Ta₅NbC₆ [P6̄] / BLYP / atomic volume 12.9 A^3/atom
ordered Sn₀.₂Si₀.₈C [P3m1], +1.5% biaxial strain parallel to (112̄0) / MACE-MPA-0+D3(BJ) (machine-learned potential) / atomic volume 11.7 A^3/atom
Sr2HfRuO6 [I4/m], -2% biaxial strain in the (100) plane / PBEsol / atomic volume 12.4 A^3/atom
LiNbSe₃ [R3̄c], 1 GPa / r²SCAN / atomic volume 22.3 A^3/atom